monoclinic Li₄Co₇O₁₆ (P2₁, monoclinic); r2SCAN+rVV10; formation energy from the elements: -1.40 eV atom⁻¹
orthorhombic Zr₂Co₂Li (Immm, orthorhombic); PET-OMat-S (machine-learned potential); average volume per atom: 15.7 Å³ per atom